Computed values

Crystal, Space group, Functional, Remark, Result, observed
orthorhombic Ti3Ta2V4WO20, Cmmm, r2SCAN+U, -, maximum atomic magnetic moment μ_max 1.52 μB; magnetisation μ_0M 0.00 T; energy change from FM to the most stable non-FM ordering -12 meV per magnetic atom, -
tetragonal Mn5FeAs4, P-4m2, DFT (r2SCAN), -, maximum atomic magnetic moment μ_max 4.23 μB; magnetisation μ_0M 0.00 T; Fermi-level spin polarization magnitude 0.00 %; energy change from FM to the most stable non-FM ordering -304 meV per magnetic atom, -
tetragonal Ag2BiNi2(AsO4)3, I41/acd, r2SCAN+U, the magnetic order is undecided, maximum atomic magnetic moment μ_max 1.73 μB; magnetisation μ_0M 0.19 T; energy change from FM to the most stable non-FM ordering 0.0 meV per magnetic atom, -
Cr4Ti5GeO18, P1, r2SCAN+U, the magnetic order is undecided, maximum atomic magnetic moment μ_max 2.39 μB; magnetisation μ_0M 0.25 T; energy change from FM to the most stable non-FM ordering -6 meV per magnetic atom, -
tetragonal Ba3O2, P4/nmm, r2SCAN+rVV10, the magnetic order is undecided, maximum atomic magnetic moment μ_max 0.01 μB; magnetisation μ_0M 0.01 T; Fermi-level spin polarization magnitude 9 %, -
orthorhombic BaMn2NHTe2, Imm2, DFT (r2SCAN), -, maximum atomic magnetic moment μ_max 3.72 μB; magnetisation μ_0M 0.00 T; energy change from FM to the most stable non-FM ordering -116 meV per magnetic atom, -
tetragonal Mn2FeAg3, P4/nmm, DFT (r2SCAN), -, maximum atomic magnetic moment μ_max 3.77 μB; magnetisation μ_0M 0.00 T; Fermi-level spin polarization magnitude 0.00 %; energy change from FM to the most stable non-FM ordering -72 meV per magnetic atom, -
orthorhombic FeCoNiCu, Pmmm, DFT (r2SCAN), -, maximum atomic magnetic moment μ_max 3.08 μB; magnetisation μ_0M 1.45 T; Fermi-level spin polarization magnitude 60 %; energy change from FM to the most stable non-FM ordering 101 meV per magnetic atom, -
orthorhombic CaSmFeO4, Aem2, r2SCAN+U, 4f moments left out, maximum atomic magnetic moment μ_max 3.87 μB; magnetisation μ_0M 0.00 T; energy change from FM to the most stable non-FM ordering -215 meV per magnetic atom, -
tetragonal NbSiO4, I41/amd, hybrid DFT (HSE06), -, maximum atomic magnetic moment μ_max 0.56 μB; magnetisation μ_0M 0.00 T; energy change from FM to the most stable non-FM ordering -15 meV per magnetic atom, -
tetragonal Fe2Rh, I4/mmm, DFT (r2SCAN), -, maximum atomic magnetic moment μ_max 3.14 μB; magnetisation μ_0M 2.12 T; Fermi-level spin polarization magnitude 55 %; energy change from FM to the most stable non-FM ordering 158 meV per magnetic atom, -
tetragonal Fe5Co4Al, P4/mmm, DFT (r2SCAN), -, maximum atomic magnetic moment μ_max 3.02 μB; magnetisation μ_0M 2.04 T; Fermi-level spin polarization magnitude 7 %; energy change from FM to the most stable non-FM ordering 5 meV per magnetic atom, -
hexagonal Cr3CoBe3B2, P-62m, DFT (PBEsol), -, maximum atomic magnetic moment μ_max 0.47 μB; magnetisation μ_0M 0.27 T; Fermi-level spin polarization magnitude 32 %; energy change from FM to the most stable non-FM ordering 8 meV per magnetic atom, -
tetragonal FeCoNi2, P4/mmm, DFT (r2SCAN), -, maximum atomic magnetic moment μ_max 3.06 μB; magnetisation μ_0M 1.61 T; Fermi-level spin polarization magnitude 45 %; energy change from FM to the most stable non-FM ordering 56 meV per magnetic atom, -
orthorhombic YCrS3, Pnma, DFT (r2SCAN), -, maximum atomic magnetic moment μ_max 2.68 μB; magnetisation μ_0M 0.00 T; energy change from FM to the most stable non-FM ordering -9 meV per magnetic atom, -
monoclinic ferric oxide (Fe2O3), C2/m, r2SCAN+U, -, maximum atomic magnetic moment μ_max 3.96 μB; magnetisation μ_0M 0.53 T; energy change from FM to the most stable non-FM ordering -271 meV per magnetic atom, "Fe2O3 (hematite, R-3c): ordered moment = 4.9 μB (for Fe, bulk); Fe2O3 (spinel, Fd-3m): saturation magnetisation = 0.524 T (cation-deficient spinel, varies with heat treatment and atmosphere)"
MnZn3, Pnma, DFT (r2SCAN), -, maximum atomic magnetic moment μ_max 3.71 μB; magnetisation μ_0M 0.00 T; Fermi-level spin polarization magnitude 0.00 %; energy change from FM to the most stable non-FM ordering -59 meV per magnetic atom, "MnZn3 (α): ordered moment = 2.5 μB (for Mn, neutron diffraction)"
LiMnF3, Pnma, r2SCAN+U, -, maximum atomic magnetic moment μ_max 4.25 μB; magnetisation μ_0M 0.00 T; energy change from FM to the most stable non-FM ordering -9 meV per magnetic atom, -
rutile chromium dioxide, -, r2SCAN+U, -, maximum atomic magnetic moment μ_max 1.91 μB; magnetisation μ_0M 0.82 T; Fermi-level spin polarization magnitude 100 %; energy change from FM to the most stable non-FM ordering 167 meV per magnetic atom, saturation magnetisation = 0.616 T (rutile)
orthorhombic HfTa6O12, Imm2, DFT (r2SCAN), the magnetic order is undecided, maximum atomic magnetic moment μ_max 0.08 μB; magnetisation μ_0M 0.05 T; Fermi-level spin polarization magnitude 7 %; energy change from FM to the most stable non-FM ordering 1 meV per magnetic atom, -
ErMn4Fe2Sn6, Cmm2, DFT (r2SCAN), 4f moments left out, maximum atomic magnetic moment μ_max 3.64 μB; magnetisation μ_0M 0.00 T; Fermi-level spin polarization magnitude 0.00 %; energy change from FM to the most stable non-FM ordering -16 meV per magnetic atom, -
monoclinic HfV3O9, Cc, r2SCAN+U, the magnetic order is undecided, maximum atomic magnetic moment μ_max 0.58 μB; magnetisation μ_0M 0.05 T; energy change from FM to the most stable non-FM ordering 0.0 meV per magnetic atom, -
monoclinic PtVO4, C2/m, r2SCAN+U, the magnetic order is undecided, maximum atomic magnetic moment μ_max 0.79 μB; magnetisation μ_0M 0.00 T; energy change from FM to the most stable non-FM ordering 0.0 meV per magnetic atom, -
tetragonal Cu5V2O8, P-4, r2SCAN+U, -, maximum atomic magnetic moment μ_max 0.29 μB; magnetisation μ_0M 0.06 T; Fermi-level spin polarization magnitude 100 %; energy change from FM to the most stable non-FM ordering 5 meV per magnetic atom, -